monoclinic La3Ni4Ga2 intermetallic [C2/m, #12], (001) slab, outermost layer La, subsurface Ni
functional: DFT (r2SCAN)
tensile surface stress τ averaged over in-plane directions: 1.2 N/m

clinopyroxene CaZnGe2O6 [C2/c], (010) surface, ending in 2 O over Ca, from the bulk band edges
functional: hybrid DFT (HSE06)
electron affinity (EA): 3.73 eV

SrGa2.5Al1.5O7 [C2/c, #15], random-alloy phase
functional: DFT (r2SCAN)
ΔHf: -2.68 eV per atom

monoclinic Li2In2SiSe6 [Cc, #9], selenium vacancy, 4a site, fractional coordinates 0.2, 0.26, 0.06, growth limit where the defect forms most readily
functional: r2SCAN+rVV10 with HSE06 band edges
remark: further charges may be stable
defect formation energy E^f for a mid-gap Fermi level: 1.19 eV

Ca3Cu2Zn2As4 [P-3m1], Li on Zn's site, in the growth that favours it most
functional: r2SCAN with HSE06 band edges
remark: Its formation energy is below zero at every Fermi level, so either the crystal takes up this defect in bulk, or a competing phase that would limit it isn't listed
defect formation energy E^f for a mid-gap Fermi level: -0.98 eV

trigonal copper gallium aluminum oxide Cu2GaAlO4 [P-3m1, #164], (10-11) slab, outermost layer half a plane of Ga, subsurface O, from the bulk band edges
functional: DFT (r2SCAN)
ionisation energy: 4.36 eV

monoclinic SrTeSe2 [Pm, #6], nitrogen-for-selenium substitution, growth environment most conducive to this defect, lattice site 2c (-0.01, 0.25, 0.65)
functional: r2SCAN+rVV10 with HSE06 band edges
energy of formation for net charge +1 with the electron chemical potential at the VBM: 4.52 eV
energy of formation for net charge 0 with the electron chemical potential at the VBM: 3.88 eV
energy of formation for net charge -1 with the electron chemical potential at the VBM: 3.89 eV

rock-salt CaSe [Fm-3m], Se migration by the interstitial mechanism, path: the easiest
functional: r2SCAN+rVV10 on a learned potential's paths
migration barrier Em: 0.19 eV

tetragonal BaWO4, oxygen vacancy, in the growth environment that most promotes this defect
functional: r2SCAN with HSE06 band edges
remark: further charges may be stable
defect formation energy E^f for a mid-gap Fermi level: 1.29 eV

Zn2O(SO4) [C2/m], (20-1) surface, ending in O over 2 Zn, from the bulk band edges
functional: DFT (r2SCAN)
electron affinity (EA): 4.07 eV

monoclinic Na2PdP2O7 [C2/c, #15], nitrogen-for-oxygen substitution, at (0, 0.53, 0.25) on a 4e lattice site
functional: r2SCAN with HSE06 band edges
remark: further charges may be stable
acceptor ionization energy (1-/0): 1.84 eV
transition level ε(1-/0) measured down from the CBM: 1.86 eV

monoclinic Ca2B6O11 [P21/c, #14], boron vacancy, at (0.2, 0.24, 0.31) on a 4e lattice site
functional: r2SCAN with HSE06 band edges
remark: further charges may be stable
ZPL (e⁻ capture at q = -2): 4.44 eV
Franck-Condon shift dFC for capture of an electron by a center of charge -2: 1.88 eV
mean phonon energy Eph for capture of an electron by the -2 charge state: 92 meV
Huang–Rhys factor (lower bound) for electron capture in the -2 charge state: 20.5
classical barrier for electron capture by multiphonon emission at a center of charge -2: 0.87 eV
emission peak energy for radiative electron capture in charge state -2: 2.56 eV